Simulation summary

| crystal | symmetry | system | method | remark | result |
|---|---|---|---|---|---|
| monoclinic (P21/c) HfO2 with La on 6.25% of the cation sites and compensating vacancies on 1.56% of the O sites | - | clamped to the polar phase's (001) plane at -2% biaxial strain, in its own lowest orientation, one quasi-random Hf30La2O63 cell | r2SCAN+rVV10 | - | density 10.209 g/cm³; effective polar phonon frequency 348 cm-1 |
| alpha-quartz SiO2 | - | sulfur dopant on an oxygen site neighboring a sulfur dopant on an oxygen site, charge +2, atom: O with 2 Si at 1.58 to 1.64 Å, 3.1 Å from the defect | r2SCAN ΔSCF | such values missed their lab check | core-level O 1s binding-energy shift (relative to the perfect crystal) 2.04 eV; initial-state part of the O 1s shift (relative to the perfect crystal) 2.25 eV; final-state (screening) part of the O 1s shift (relative to the perfect crystal) -0.21 eV |
| Si(100)-(2×1), with one H on each dimer atom | - | reaction Si-H* + SiHCl3 → Si-Cl* + SiH2Cl2 (ligand's swap with surface hydrogen), 1.18 nm² cell | r2SCAN+rVV10 | its k-points omit Γ, so the gap may be too wide | highest occupied level of the slab (before the step, relative to vacuum) -5.25 eV; lowest unoccupied level of the slab (before the step, relative to vacuum) -3.56 eV; highest occupied level of the slab (after the step, with any gaseous product gone, relative to vacuum) -5.46 eV |
| the reaction Al(EtCp)Cl2* → AlCl2* + (EtCp)* on Al-terminated RuAl(100) | - | - | optB88-vdW//rev-vdW-DF2 | the same calculation in rev-vdW-DF2 missed its lab check | activation barrier from the adsorbed reactant 1.01 eV; energy of the transition state relative to the gas-phase reactant -1.60 eV |
| H2(ads) → 2 H(ads) on Mo(321) with 13.5 preadsorbed H atoms per nm² | - | in-plane cell area 1.11 nm² | RPBE//rev-vdW-DF2 | not checked against measurements | reaction energy (each species adsorbed separately) -0.59 eV |
| single layer of NbOI2-type NbOI2 | - | in a form with the cell's two metals shifted opposite ways, on its own relaxed lattice | DFT-PBEsol | not checked against measurements | energy relative to the polar form 0.09 meV per 8-atom cell |
| amorphous gallium-zinc oxide (1:1 Ga:Zn) | - | 12 O atoms (those within 4 Å of the defect) at an O vacancy (charge 0; the missing O was bonded to 1 Ga and 3 Zn; nearest metals Ga at 1.6 Å, Zn at 1.8 Å, Zn at 2.5 Å, Zn at 2.7 Å and Ga at 3.6 Å) | DFT-r2SCAN | not checked against measurements; a learned potential made the glass | mean initial-state O 1s binding-energy shift (relative to the same atoms without the defect) 0.01 eV |
| wurtzite Al0.67Sc0.33N with O on 12.5% of the anion sites and compensating vacancies on 4.17% of the cation sites | - | stress-free, one quasi-random Al30Sc16N42O6 cell | DFT (LDA) | the same calculation in r2SCAN+rVV10 missed its lab check | optical permittivity perpendicular to c 5.10; optical permittivity along c 5.29 |
| a free-standing (001) film of 6 cation layers cut from monoclinic (P21/c) HfO2 | - | with 1 × (O added as a peroxide) on each face per 26 Å² cell | r2SCAN+rVV10 | the same calculation in HSE06 missed its lab check; the k-mesh can miss a band edge | ionisation energy (from the bulk band edge, mean of both faces) 7.91 eV |
| perovskite SrSnO3 | - | (111) film at +2% biaxial strain, space group P21/c | r2SCAN+rVV10 | not checked against measurements | mean bond length of Sr 2.688 Å; shortest bond of Sr 2.526 Å; effective coordination number of Sr 8.3; largest displacement of Sr from its ideal site 0.19 Å; mean bond length of Sn 2.074 Å; shortest bond of Sn 2.068 Å |
| BeTe | F-43m, #216 | shear displacement of 1/2[1-10] across the (110) slip plane | HSE06 on r2SCAN geometries | not checked against measurements | unstable stacking fault energy (relaxed only along the normal) 1291 mJ/m² |
| gas-phase dissociation Zn(NHtBu) → Zn + NHtBu | - | - | CCSD(T)//ωB97X-D3(BJ) | not checked against measurements | bond dissociation energy at 0 K 0.94 eV |
| adlayer of Cp on Ru(10-11) | - | in-plane cell area 1.59 nm² | rev-vdW-DF2 | not checked against measurements; a forced packing, past saturation | mean formation energy per adsorbate (4.4 per nm², against CH4(g) and H2(g)) 4.55 eV |
| TiO2 (rutile) | - | (001) film at 50% of the full misfit strain on IrO2, space group P42/mnm, ideal rutile axes with a ≤ b, single domain, T = 0 K, constant strain | r2SCAN+rVV10 with PBEsol's Born charges and ε∞ | this method missed its lab check; functionals disagree over twofold along one direction; undoped rutile TiO2 comes out much too soft | mean static permittivity 228; static permittivity normal to the film 305; static permittivity along a 189; static permittivity along b 189; static permittivity along c 305 |
| amorphous Ga2O3 | - | one H2 molecule | r2SCAN+rVV10 | not checked against measurements; a learned potential made the glass; for the intact gas, which may also react with the glass | barrier to permeation (highest point of the easiest path through the glass, relative to the free gas, median over 5 cells) 1.80 eV; barrier to permeation with zero-point energy (highest point of the easiest path through the glass, relative to the free gas, median over 5 cells) 1.97 eV |
| amorphous carbon-doped silicon oxide (SiCOH) with a methyl/Si molar ratio of two thirds (represented by Si27C18O45H54) | - | reaction Si-CH3 + HBr → Si-Br + CH4 of one molecule with one Si-CH3 bond, scissile bond of 1.83 Å chosen to give a low-energy transition structure, attacked Si center bearing 3 O and 1 C, departing C bearing 3 H and 1 Si, angled 110°, 110° and 113° from that bond | PBE0-D3(BJ) on r2SCAN+rVV10 geometries | barely checked against measurements; the glass is a bond-switching model; probably about 0.2 eV too low, to judge by coupled cluster on molecules | transition-state energy (relative to the free gas and the empty glass) 1.23 eV; activation barrier (from the molecule's lowest state beside the bond) 1.59 eV |
| amorphous indium-zinc oxide (1:1 In:Zn) | - | O atom (bonded to 1 In and 3 Zn at 1.93 to 2.10 Å), defect-free quenched configuration #1 | HSE06 on r2SCAN geometries | such values missed their lab check; a learned potential made the glass | quadrupole coupling C_Q of ¹⁷O 1.67 MHz |
| ZnO (P63mc) with I on 2.78% of the O sites (1.2×10²¹ cm⁻³) | - | periodic array of neutral dopants, at the undoped r2SCAN lattice, no spin-orbit coupling | TASK on r2SCAN geometries | the same calculation in HSE06 missed its lab check | optical effective mass along c (undoped host with as many electrons in rigid bands) 0.447 m_e; optical effective mass perpendicular to c (undoped host with as many electrons in rigid bands) 0.467 m_e |
| one Na atom on free-standing monolayer 1H-MoSe2 with two neighbouring empty Se columns | - | - | rev-vdW-DF2 on r2SCAN+rVV10 geometries | the same calculation in r2SCAN+rVV10 missed its lab check | binding energy (at its deepest site, against the free atom, positive if bound) 2.48 eV; energy relative to the free atom (at the transition state for passing through) -0.24 eV; energy relative to an adatom on the pristine sheet (at its deepest site) -1.61 eV; energy relative to an adatom on the pristine sheet (at the transition state for passing through) 0.63 eV |
| gas-phase dissociative ionization e⁻ + SiMeBr2 → SiBr2⁺ + CH3 + 2 e⁻ | - | - | B2GP-PLYP-D3(BJ)//ωB97X-D3(BJ) | not checked against measurements | thermochemical threshold energy at 0 K 11.19 eV |
| reaction TiCpCl2* → TiCl2* + (Cp)* on Al-terminated Al3Ti(110) | - | - | harmonic transition-state theory on r2SCAN+rVV10//rev-vdW-DF2 | the same calculation in rev-vdW-DF2 missed its lab check on barriers; may include the slab's own magnetism; DFT didn't follow the whole path; an earlier saddle may be higher | log10 of the forward rate constant in s⁻¹ (200 °C) -2.1; log10 of the forward rate constant in s⁻¹ (300 °C) 0.7; log10 of the forward rate constant in s⁻¹ (400 °C) 2.7 |
| amorphous phase of In-Ga-Zn-O with 10:1:1 cation stoichiometry | - | O atom (bonded to 2 In and 1 Ga; 3.07 Å from the defect) at an O vacancy (charge 0; the missing O was bonded to 3 In; nearest metals In at 1.7 Å, In at 2.1 Å, In at 2.1 Å, In at 3.1 Å and In at 3.6 Å) | DFT-r2SCAN | such values missed their lab check; a learned potential made the glass | quadrupole coupling C_Q of ¹⁷O 5.03 MHz; field-gradient asymmetry η 0.53 |
| Ba3Al2Ge2 | Immm, #71 | r²SCAN geometry, a < b < c setting | PBEsol + Boltzmann transport with a constant mean free path | the same calculation in r2SCAN missed its lab check; so anisotropic that a polycrystal's value can lie far from the mean | apparent carrier density from the size of the mean Hall coefficient at 295 K 0.588 ×10²² cm⁻³; Hall mobility at 295 K per nm of mean free path 2.53 cm²/(V s) |
| bare Rh(111) | - | Cl atom (bonded to 3 Rh of the surface) of reacted ClF3 (split into Cl (on Rh) and 3 × F (on Rh)), coverage 1.01 per nm² | r2SCAN+rVV10 | other products may be lower | bond length Cl-Rh (to the surface) 2.42 Å; height above the adsorbate-free surface's top heavy atom 1.9 Å |
| gaseous Rh(chd)⁻ | - | anion of: (1,3-cyclohexadiene)rhodium | ωB97M-V//ωB97X-D3(BJ) | - | ground-state spin multiplicity 3 |
| MoP | P-6m2 | free-standing 1.11 nm thick (0001) film, 7 atomic layers, both faces Mo-terminated, with 5.5 N atoms/nm² adsorbed in an ordered layer on the top face, 300 K, current along [1-100] | RPBE on rescaled r2SCAN geometries | not checked against measurements | ballistic conductance per width (Fermi level shifted by -0.2 eV) 7.78 G₀/nm; ballistic conductance per width (Fermi level shifted by -0.1 eV) 7.85 G₀/nm; ballistic conductance per width (Fermi level shifted by +0.1 eV) 6.92 G₀/nm; ballistic conductance per width (Fermi level shifted by +0.2 eV) 6.02 G₀/nm |
| Sb_Ir in IrSi(011) (Si-terminated, site depth 0.6 Å) | - | c > a > b cell setting, Sb does not stay on the site when relaxed | BEEF-vdW on rescaled rev-vdW-DF2 geometries | the same calculation in rev-vdW-DF2 missed its lab check on pure metals; metastable, as the impurity lies lower away from the site; reference state: a whole plane shifted sideways, so it may depend on the slab's size; reference state: metastable, as a structure with a displaced host atom lies lower | segregation energy (from the like site 3.5 Å deep, negative if this site is favored) -2.31 eV |
| Nb | Im-3m | free-standing 2.99 nm thick (100) film, 18 atomic layers, 300 K, current along [011] | PBEsol on rescaled r2SCAN geometries | not checked against measurements | ballistic conductance per width 51.6 G₀/nm; ballistic conductance per cross-sectional area 1.35 ×10¹⁵ S/m²; ratio to the bulk's ballistic conductance per area 0.707; ratio to the bulk's conductivity (at the same constant relaxation time) 0.601 |
| LaPd5 | P6/mmm, #191 | r2SCAN-optimized geometry | DFT-HSE06 | - | mean Fermi velocity 5.12 ×10⁵ m/s |
| amorphous phase of In-Ga-Zn-O with 3:1:2 cation stoichiometry | - | O atom (bonded to 2 In, 1 Ga and 1 Zn; 3.80 Å from the defect) at interstitial H (charge -1; as a hydroxyl; nearest metals In at 2.6 Å, In at 2.6 Å, Ga at 2.7 Å, Zn at 2.8 Å and In at 3.1 Å) | DFT-r2SCAN | such values missed their lab check; a learned potential made the glass; it may ionize in a larger cell; metals trap two of the electrons, and in HSE06 such forms are almost never as stable as charge +1 | quadrupole coupling C_Q of ¹⁷O 3.85 MHz; field-gradient asymmetry η 0.80 |
| gas-phase dissociation SnMe3(SiH3)⁻ → SnMe2(SiH3) + CH3⁻ | - | - | ωB97M-V//ωB97X-D3(BJ) | not checked against measurements; the ion is at best metastable | dissociation energy at 0 K 2.57 eV |
| CH2CHCHNC* → CH2CHCH* + CN* reaction on nickel-terminated δ-Ni2Si(100) (axes b < a < c) | - | - | RPBE//rev-vdW-DF2 | not checked against measurements | reaction energy (each species adsorbed separately) -0.06 eV |